gaseous SnEt2Cl, name: chlorodiethyltin | binary-encounter-Bethe (BEB) theory on G0W0 levels//ωB97X-D3(BJ) (remark: not checked against measurements) | rate coefficient for ionization by electron impact (Maxwell–Boltzmann distribution, k_BT_e = 2 eV) 7.2e-16 m³/s | rate coefficient for ionization by electron impact (Maxwell–Boltzmann distribution, k_BT_e = 3 eV) 5.2e-15 m³/s | rate coefficient for ionization by electron impact (Maxwell–Boltzmann distribution, k_BT_e = 5 eV) 3.2e-14 m³/s | rate coefficient for ionization by electron impact (Maxwell–Boltzmann distribution, k_BT_e = 10 eV) 1.5e-13 m³/s